DFT results

We ran LDA on BaZrO<sub>3</sub> in the perovskite structure with 1 H_i and 1 Zr-site In per 8 f.u. (lowest-energy configuration found, zero stress, space group Pm, pseudocubic axes with a ≤ b ≤ c) (remark: not checked against measurements; includes local shifts around the defects) and found that its avg. Zr polar shift ∥ a is 0.005 angstrom, its average polar displacement of Zr along b is 0.022 angstrom, its mean polar off-centring of zirconium along the c axis is 0.000 angstrom and its ionic polarisation using formal charges is 1.1 μC/cm².